Computed values

compound & space group & system & functional & remark & result \\
\hline
amorphous Si3N4 with 4.3 NH2 and 4.3 NH per nm² & - & etch step (*N)3SiF + HF(g) + NH3(g) → (*N)2SiF2 + *NH + NH3(g) (HF breaking the Si-N back bond, with NH3 as the proton's relay), at the Si that starts bonded to F at 1.60, N at 1.73, N at 1.76 and N at 1.78 Å, whose 1.73 Å bond breaks, 1.16 nm² cell & transition-state theory on rev-vdW-DF2//r2SCAN+rVV10 & r2SCAN+rVV10 missed its lab check on barriers; a higher saddle may lie on the way; its edge-sharing tetrahedra may be unusually reactive; one patch of a glass that a learned potential made; one site of one small amorphous model; other bonds change too; the surface is metastable, as it has a lower form & log₁₀[k(25 °C)/s⁻¹] for reaction from the adsorbed complex -9.5; log₁₀[k(250 °C)/s⁻¹] for reaction from the adsorbed complex -0.2; log₁₀[k(600 °C)/s⁻¹] for reaction from the adsorbed complex 4.7 \\
sphalerite-type AlN with Sc occupying 33.3% of the cation sublattice & - & zero stress, one Al32Sc16N48 special quasirandom structure (SQS) & r2SCAN+rVV10 & not checked against measurements & relative energy with respect to the wurtzite phase 119.3 meV per formula unit \\
gaseous NbCl5 & - & name: niobium pentachloride & ωB97X-D3(BJ) & - & ZPVE 0.189 eV; lowest harmonic vibrational frequency 60 1/cm; largest harmonic wavenumber 454 1/cm \\
NbP & I4_1md, #109 & freestanding 1.25-nm-diameter nanowire oriented along the [110] direction, 36 atoms/cell, cell formula Nb18P18 & PBEsol on rescaled r2SCAN geometries & this method missed its lab check on elements' work functions; partly reconstructed from the ideal cut & work function 4.22 eV \\
α-cristobalite SiO2(101) with 4.9 Si-H per nm² & - & etch step (*O)3SiH + HF(g) + NH3(g) → (*O)2SiHF + *OH + NH3(g) (HF breaking the Si-O back bond, with NH3 as the proton's relay), cell area 1.63 nm² & rev-vdW-DF2//r2SCAN+rVV10 & not checked against measurements & co-adsorption energy of the two reactant molecules (negative if bound) -0.89 eV; energy of reaction for infinitely separated reactants and products 0.15 eV; reaction energy from separated reactants to separated products at the most favorable site found -0.34 eV; final-state energy relative to the separated reactants (products still adsorbed) -0.45 eV \\
freestanding polar orthorhombic (Pmn2_1) HfO2 (110) slab with 2 cation layers & - & bare slab, Miller indices for a 3.4 × 5.1 × 3.8 Å cell & LDA on r2SCAN+rVV10 geometries & not checked against measurements & surface energy σ (mean of both faces) 1.6 J m⁻²; E_rel (reference: bulk monoclinic P21/c) 1230.5 meV per cation; bulk energy of the parent phase with respect to monoclinic P21/c bulk 101.0 meV per cation; absolute value of the vacuum-level discontinuity across the film 0.00 eV \\
amorphous In-Ga-Zn oxide (In:Ga:Zn = 2:1:1) & - & O atom (neighbours Ga at 1.87 Å (which has 4 O), Ga at 1.99 Å (4 O), Zn at 2.06 Å (4 O), Zn at 2.12 Å (4 O); 2.55 Å from the defect) at an O vacancy holding one H (charge +1; as H on metal; the missing O was bonded to 2 In, 1 Ga and 1 Zn; nearest metals In at 2.1 Å, Zn at 2.2 Å, In at 2.2 Å, Ga at 2.5 Å and Zn at 3.0 Å) & r2SCAN & such values missed their lab check; a learned potential made the glass & ¹⁷O C_Q -2.97 MHz; EFG asymmetry parameter η 0.60 \\
the gas-phase ion-pair formation e⁻ + AlF3(OMe2) → AlF2(OMe2)⁺ + F⁻ + e⁻ & - & - & ωB97M-V//ωB97X-D3(BJ) & not checked against measurements & thermodynamic threshold energy at 0 K 9.75 eV \\
Ru12Sc2P7 & P-6, #174 & r2SCAN lattice parameters and atomic positions & r2SCAN + SOC + Boltzmann transport with a constant mean free path & the same calculation in r2SCAN missed its lab check; so anisotropic that a polycrystal's value can lie far from the mean & ordinary low-field Hall coefficient RH for B ∥ a at 295 K (negative for electrons) 5.32 ×10⁻¹⁰ m³/C; low-field ordinary Hall coeff. (295 K, B ∥ c, n-type negative) 6.11 ×10⁻¹⁰ m³/C; ordinary Hall coefficient R0 in the weak-field limit at 295 K, averaged over directions (negative for electron-like carriers) 5.59 ×10⁻¹⁰ m³/C \\
the gas-phase reaction SiH2(NEt2)2 + NH3 → SiH2(NH2)(NEt2) + HNEt2 & - & - & PBE0-D3(BJ) & not checked against measurements & 298 K reaction enthalpy 2.2 kJ/mol; entropy change of the reaction at 298 K and 1 bar 35 J/(mol K) \\
Ru(0001) with 8.9 F/nm² on the terrace & - & etch step *RuF4 + *F → RuF5(g) (the Ru is an adatom, and takes F from the terrace), 1.01 nm² supercell & r2SCAN+rVV10 & - & ZPE correction to the activation energy (from the start of the reaction path) -0.02 eV \\
non-crystalline InGaZnO4 & - & In atom (neighbours O at 2.06, 2.13, 2.13, 2.24 and 2.33 Å; nearest metal In at 3.22 Å; 2.09 Å from the defect) at an O vacancy (charge +1; the missing O was bonded to 2 In, 1 Ga and 1 Zn; nearest metals In at 1.8 Å, In at 2.1 Å, Ga at 2.1 Å, Zn at 2.7 Å and In at 3.1 Å) & LAK on r2SCAN geometries & not checked against measurements; a learned potential made the glass; the isotropic part lacks core polarization & ¹¹⁵In isotropic hyperfine coupling constant 1152 MHz; smallest-magnitude principal value of the ¹¹⁵In hyperfine tensor 1109 MHz; ¹¹⁵In hyperfine coupling tensor principal component (intermediate in magnitude) 1111 MHz; principal value of A(¹¹⁵In) with the largest magnitude 1235 MHz \\